Calculated properties

1. ZnCdPb2O2S2 in P3m1, trigonal: rVV10 lowest zone-centre optic mode frequency (negative when imaginary) 30.98 1/cm
2. GaRuPdHf in F-43m, cubic: HSE06 lowest zone-centre optic mode frequency (negative when imaginary) 148.9 1/cm
3. Fe3CrV8 in C2/m, monoclinic: PBEsol lowest zone-centre optic mode frequency (negative when imaginary) 137.9 1/cm
4. potassium hexafluorotantalate(V) (KTaF6) in R-3m, rhombohedral: PET-MAD-S 1.6 (machine-learned potential) lowest zone-centre optic mode frequency (negative when imaginary) -110.1 1/cm
5. TbPtC2 in Amm2: SevenNet-0 (machine-learned potential) lowest zone-centre optic mode frequency (negative when imaginary) 99.25 1/cm
6. PtNbTa in Fmmm, orthorhombic: SevenNet-l3i5 (machine-learned potential) (remark: doubtful: it relaxed to a cell whose proportions differ from the given one's by over 8%) lowest zone-centre optic mode frequency (negative when imaginary) 21.86 1/cm
7. Co13Mn3 in Cmm2, orthorhombic: MACE-MPA-0 (machine-learned potential) lowest zone-centre optic mode frequency (negative when imaginary) 95.13 1/cm
8. Co2Pt2Ni3 in Cmmm: MACE-MPA-0 (machine-learned potential) lowest zone-centre optic mode frequency (negative when imaginary) 40.47 1/cm
9. CoCd6 in R-3, rhombohedral: HSE12s (remark: doubtful) lowest zone-centre optic mode frequency (negative when imaginary) 60.51 1/cm
10. CuPt2Co2 in Imm2, orthorhombic: PET-OMat-S (machine-learned potential) lowest zone-centre optic mode frequency (negative when imaginary) 83.44 1/cm
11. Zr3PdNi3As4 in Pm: PET-OMat-S (machine-learned potential) lowest zone-centre optic mode frequency (negative when imaginary) 87.25 1/cm
12. Co2RhAl in P4/mmm: HSE06 lowest zone-centre optic mode frequency (negative when imaginary) 162.1 1/cm